DFT results

## 2×1 dimer-reconstructed (100) face of Si0.5Ge0.5, with one Cl bonded to each dimer atom, once it has adsorbed 13.1 × 10¹⁴ O cm⁻², 1.23 nm² slab cell
r2SCAN+rVV10 results
remark: a rebuilt layer, which a real surface needn't reach; from a provisional projection; one random arrangement of the alloy
mean ICOHP of the intact back bonds to Ge before the modification (lifted surface Si bonded to 3 O of the added atoms): -5.36 eV
mean ICOHP of the intact back bonds to Ge after the modification (lifted surface Si bonded to 3 O of the added atoms): -5.73 eV